{"formula": "NiIrScMg", "sg": "No. 216", "case": "on the lattice of MgScIrRh", "xc": "DFT (LDA)", "density of states within about 0.2 eV of the Fermi energy [states/eV per atom]": 0.358, "average electron speed at the Fermi level [10⁵ m/s]": 4.278, "largest local spin magnetic moment μ_spin [μ_B]": 0.000}
{"formula": "CN", "sg": "No. 58", "case": "+1% uniaxial strain along [010], other dimensions held", "xc": "DFT-PBEsol", "strain energy [meV per atom]": 1.002, "tension-positive uniaxial stress [GPa]": 5.127}